[a photodiode's simulation (drift-diffusion, with HSE06's gap and AMSET on r2SCAN's bands)] CuBS2 in R3c: photodiode bandwidth = 0.69 GHz, bandwidth-efficiency product = 0.69 GHz, saturation current density = 36.4 A/cm², quantum efficiency at 355 nm = 100 %
[a photodiode's simulation (drift-diffusion, with HSE06's gap and AMSET on r2SCAN's bands)] monoclinic LaGa3O6 in C2/c, No. 15, wavelength: 213, thickness: 1200, diameter: 40, bias: 3, gap: HSE06, bands: semilocal: photodiode bandwidth = 11.91 GHz, quantum efficiency at 213 nm = 100 %, bandwidth-efficiency product = 11.91 GHz, saturation current density = 1846.9 A/cm²
[a photodiode's simulation (drift-diffusion, with HSE06's gap and AMSET on r2SCAN's bands)] CdSn2O5 in Cmcm, wavelength: 355, thickness: 2000, diameter: 80, bias: 5, gap: HSE06, bands: semilocal: photodiode bandwidth = 7.62 GHz, quantum efficiency at 355 nm = 100 %, bandwidth-efficiency product = 7.62 GHz, saturation current density = 604.3 A/cm²
[a photodiode's simulation (drift-diffusion, with HSE06's gap and AMSET on r2SCAN's bands)] trigonal Cd2(CN2)F2 in P-3m1, No. 164, wavelength: 248, thickness: 2000, diameter: 50, bias: 3, gap: HSE06, bands: semilocal: photodiode bandwidth = 1.18 GHz, quantum efficiency at 248 nm = 99 %, bandwidth-efficiency product = 1.17 GHz, saturation current density = 100.2 A/cm²
[a photodiode's simulation (drift-diffusion, with HSE06's gap and AMSET on r2SCAN's bands)] orthorhombic perovskite strontium hafnate in Pnma, No. 62, wavelength: 193, thickness: 2000, diameter: 80, bias: 5, gap: HSE06, bands: semilocal: photodiode bandwidth = 2.86 GHz, quantum efficiency at 193 nm = 100 %, bandwidth-efficiency product = 2.86 GHz, saturation current density = 690.2 A/cm²
[a photodiode's simulation (drift-diffusion, with HSE06's gap and AMSET on r2SCAN's bands)] rhombohedral Sc3GaO6 in R-3, No. 148: photodiode bandwidth = 4.17 GHz, bandwidth-efficiency product = 3.90 GHz, saturation current density = 1530.6 A/cm², quantum efficiency at 193 nm = 94 %
[a photodiode's simulation (drift-diffusion, with HSE06's gap and AMSET on r2SCAN's bands)] spinel zinc gallate in Fd-3m, No. 227, wavelength: 266, thickness: 1200, diameter: 40, bias: 3, gap: HSE06, bands: semilocal: photodiode bandwidth = 15.95 GHz, quantum efficiency at 266 nm = 98 %, bandwidth-efficiency product = 15.64 GHz, saturation current density = 3197.0 A/cm²
[a photodiode's simulation (drift-diffusion, with HSE06's gap and AMSET on r2SCAN's bands)] monoclinic SrCa2GeS4 in Cm, No. 8, wavelength: 580, thickness: 500, diameter: 5, bias: 0, gap: HSE06, bands: semilocal: photodiode bandwidth = 25.00 GHz, quantum efficiency at 580 nm = 65 %, bandwidth-efficiency product = 16.34 GHz, saturation current density = 7444.6 A/cm²
[a photodiode's simulation (drift-diffusion, with HSE06's gap and AMSET on r2SCAN's bands)] monoclinic YSbO4 in C2/c, No. 15, wavelength: 193, thickness: 1000, diameter: 30, bias: 2, gap: HSE06, bands: semilocal: photodiode bandwidth = 14.49 GHz, quantum efficiency at 193 nm = 100 %, bandwidth-efficiency product = 14.49 GHz, saturation current density = 2068.2 A/cm²
[a photodiode's simulation (drift-diffusion, with HSE06's gap and AMSET on r2SCAN's bands)] orthorhombic Al2CTe in Pna21, No. 33, wavelength: 405, thickness: 400, diameter: 20, bias: 0.8, gap: HSE06, bands: semilocal: photodiode bandwidth = 22.71 GHz, quantum efficiency at 405 nm = 23 %, bandwidth-efficiency product = 5.12 GHz, saturation current density = 5974.1 A/cm²
[a photodiode's simulation (drift-diffusion, with HSE06's gap and AMSET on r2SCAN's bands)] rhombohedral KNaSb2O6 in R-3, No. 148, wavelength: 248, thickness: 2000, diameter: 50, bias: 3, gap: HSE06, bands: semilocal: photodiode bandwidth = 0.09 GHz, quantum efficiency at 248 nm = 59 %, bandwidth-efficiency product = 0.05 GHz, saturation current density = 17.6 A/cm²
[a photodiode's simulation (drift-diffusion, with HSE06's gap and AMSET on r2SCAN's bands)] MgZnTe2 in I-42d, wavelength: 355, thickness: 2000, diameter: 80, bias: 5, gap: HSE06, bands: semilocal: photodiode bandwidth = 10.79 GHz, quantum efficiency at 355 nm = 100 %, bandwidth-efficiency product = 10.79 GHz, saturation current density = 652.8 A/cm²